Computed values

When a surface Mo atom (bonded to 10 Mo, and to F of the adsorbate; level with the adsorbate-free surface's top heavy atom; one of 3 alike) beside adsorbed atomic F on uncovered (110) face of molybdenum (coverage 0.89 per nm²) is calculated with RPBE ΔSCF on r2SCAN+rVV10 geometries (remark: its lab check passed, but had no case like this), the binding energy Eb of the molybdenum 3d5/2 level with respect to the Fermi energy after calibration to one experimental line is 227.80 eV and the Mo 3d5/2 binding energy shift relative to the substrate peak is -0.10 eV.